With PET-OMat-S (machine-learned potential), we obtain for tetragonal Ga₂InAs₂Sb (I4̄m2, No. 119) (strained +3.6% in shear between [110] and [001]) a ΔE vs. the undeformed cell of 4.136 meV per atom and a τ of 1.337 GPa.
Calculations on trigonal AlGa₂Sc₃N₆ (P3m1, No. 156) with PBE yield an average volume per atom of 13.0 Å³/atom.
Calculations on cubic Al₂Ni (Fm3̄m, No. 225) with LDA (VWN) yield a mean density of states in a window of roughly ±0.2 eV centred on E_F of 0.429 states/eV per atom and a mean carrier speed at the Fermi energy of 8.983 10⁵ m/s.
Calculations on InN (ε_biax = +2% in the (0001) plane) with GFN1-xTB (tight binding) yield a ΔE vs. the undeformed cell of 5.633 meV per atom and a mean in-plane stress (negative in compression) of 2.531 GPa.
Calculations on trigonal TiPbBr₆ (P312, No. 149) with r2SCAN+D3(BJ) yield a mass density of 4.594 g/cc, an average nearest-neighbor distance ⟨d_NN⟩ of 2.580 Å, a cell length a of 7.034 Å, a cell parameter along the c axis of 6.196 Å and a mean bond length between the Ti site and its 6 nearest neighbours of 2.524 Å.
Calculations on orthorhombic GaInPAs (Pmm2, No. 25) (ε_biax = -0.5% in the (100) plane) with PBE+D3(BJ) yield a calculated band gap of 0.42 eV.
With r2SCAN+rVV10, we obtain for tetragonal Sn₃HfO₈ (I4̄2m, No. 121) (5 GPa) a harmonic mean of the directional hole effective masses of 1.518 m₀.
With GFN1-xTB (tight binding), we obtain for GeSi2N4 (P21/m) (+1% biaxial strain in the (010) plane) an electron band mass of 0.92 m₀.